First-principles data

When a substrate-free ZrO2 film with a thickness of 6 cation layers, cut parallel to the (010) plane of the polar Pca21 crystal (polar axis c, 2×1 cell, bare, doped with 1 Si for Zr per 54 Å² cell, dopants in the outermost cation layer) is calculated with one-shot HSE06 on r2SCAN+rVV10 orbitals and geometries (remark: the same calculation in r2SCAN+rVV10 missed its lab check), the segregation energy, E(Si at this site) − E(Si at slab center) is -1.208 eV per Si.